r2SCAN+SOC predicts that Hf substituting for Y in YPtSi (Pnma) (1 in 8) has an electronic DOS in a window of about ±0.4 eV centered on the Fermi energy of 0.354 states/eV per atom. r2SCAN+SOC gives a neutral Rh vacancy (site 2 of 2) in Ba5Rh2Au (Fmmm) (32-atom cell) an electronic DOS in a window of about ±0.4 eV centered on the Fermi energy of 0.666 states/eV per atom. hybrid DFT (HSE06) gives a carbon-for-nitrogen substitution (C$_{N}$) (site 2 of 7) in Al$_3$Sc$_4$N$_7$ (R3m) (14.3% C) a calculated energy separation between the highest filled and lowest empty states of 0.000 eV. DFT (PBEsol) predicts that a neutral Ge vacancy in Rh2CuGe (Fm-3m) (32-atom cell) has an electronic DOS in a window of about ±0.4 eV centered on the Fermi energy of 0.823 states/eV per atom. DFT (r2SCAN) predicts that Ag$_3$SeF$_2$(010) surface (Immm) (7.7 Å film) (remark: doubtful) has a WF of 5.10 eV. DFT (PBEsol) gives a ruthenium-for-gallium substitution (Ru$_{Ga}$) in β-gallium monoselenide (P6$_3$/mmc) (1 in 16) (remark: doubtful: it includes the strain energy of another functional's geometry) a substitution energy of 2.86 eV. hybrid DFT (HSE06) predicts that the (001) surface of KFeCl4 (P21/c) (14.6 Å film) has an E$_{vac}$ − E$_{VBM}$ of 8.57 eV. HSE12 gives BaSiTe$_3$(001) surface (P$\bar{1}$) (7.9 Å film) a calculated direct gap E$_g$,dir of 2.266 eV. TASK gives Mg2BN2Br (C2/c) a calculated band gap of 5.56 eV. hybrid DFT (HSE06) predicts that a lead-for-tin substitution (Pb$_{Sn}$) in L12 SnPd$_3$ (1 in 8) has a calculated energy separation between the highest filled and lowest empty states of 0.000 eV. DFT (r2SCAN) predicts that a cadmium-for-indium substitution (Cd$_{In}$) in inverse perovskite InLa$_3$O (1 in 8) has an electronic DOS in a window of about ±0.4 eV centered on the Fermi energy of 0.643 states/eV per atom. DFT (PBEsol) predicts that Pt substituting for Rh in B2 RhAl (Pm-3m) (1 in 16) has a substitution energy of 0.46 eV. hybrid DFT (HSE06) gives NbVO$_4$ (C2/c) a magnetic moment of 0.33 μB/atom. DFT (PBEsol) predicts that the (10-10) surface of Hf2TiAl3 (P63/mmc) (13.9 Å film) has an E$_{surf}$ of 1.81 J/m2. DFT (PBEsol) predicts that Ni$_2$Ti$_6$N(100) surface (C2/m) (15.1 Å film) has a WF of 4.62 eV. DFT (PBEsol) predicts that a neutral missing titanium atom (Va$_{Ti}$) (13-fold site) in VTi$_6$Sb$_2$ (P$\bar{6}$2m) (27-atom cell) has an electronic DOS in a window of about ±0.4 eV centered on the Fermi energy of 1.065 states/eV per atom. DFT (LDA) predicts that Fe$_7$Si(100) surface (I4/mmm) (5.9 Å film) has a calculated band gap of 0.00 eV. DFT (LDA) gives ordered Hg$_{0.4}$Zn$_{0.6}$Te(100) surface (I$\bar{4}$m2) (8.8 Å film) an electron affinity χ of 3.90 eV. DFT (r2SCAN) gives neutral oxygen in an interstitial position (O$_{i}$) in GaRuZrSc (P4mm) (32-atom cell, from the pure elements) a formation enthalpy of -3.37 eV. optPBE-vdW gives P substituting for Se in Cd3ZnS2Se2 (Cmm2) (1 in 8) (remark: doubtful: it includes the strain energy of another functional's geometry) a substitution energy of 2.03 eV. hybrid DFT (HSE06) predicts that P substituting for O in delafossite AgAlO2 (R-3m) (1 in 26) (remark: doubtful: it includes the strain energy of another functional's geometry) has a substitution energy of 6.84 eV. hybrid DFT (HSE06) predicts that AgYS$_2$ (C2) has a calculated band gap of 2.29 eV. DFT (PBEsol) predicts that Hg substituting for In in BaInO3 (Pm-3m) (1 in 7) has an electronic DOS in a window of about ±0.4 eV centered on the Fermi energy of 0.740 states/eV per atom. rev-vdW-DF2 predicts that B2 RuV (Pm$\bar{3}$m) has an electronic DOS in a window of about ±0.4 eV centered on the Fermi energy of 1.623 states/eV per atom. optB88-vdW predicts that Al$_2$W$_3$Ti$_3$(10$\bar{1}$0) surface (R32) (6.1 Å film) (remark: doubtful: it includes the strain energy of another functional's geometry) has an E$_{surf}$ of 2.35 J/m2. HSE06+D3 gives PtHgCl$_6$ (C2/m) an average spacing between adjacent layers of 5.331 angstrom. DFT (r2SCAN) gives Ni$_2$Co$_3$Ru$_2$(11$\bar{2}$0) surface (R3m) (3.8 Å film) an E$_{surf}$ of 2.47 J/m2. DFT (LDA) gives an antimony-for-silicon substitution (Sb$_{Si}$) in Cd$_4$SiSe$_6$ (Cc) (1 in 4) (remark: doubtful: it includes the strain energy of another functional's geometry) a substitution energy of 1.99 eV. r2SCAN0 predicts that Hf$_3$Lu$_4$O$_{12}$ (P$\bar{1}$) has a calculated widest DOS gap near the Fermi level E$_F$ of 7.285 eV and a calculated energy separation between the highest filled and lowest empty states of 7.285 eV. PET-OMat-S (machine-learned potential) gives HfMoN2 (Pnma) an average volume per atom of 10.9 Å³/atom. WC gives a neutral missing oxygen atom (v$_{O}$) (next to 1 B and 1 P) in stillwellite-type strontium borophosphate (24-atom cell, from the pure elements) (remark: doubtful: it includes the strain energy of another functional's geometry) a formation enthalpy of 4.83 eV. WC gives Sr3NiAg (C2/m) a calculated band gap of 0.00 eV.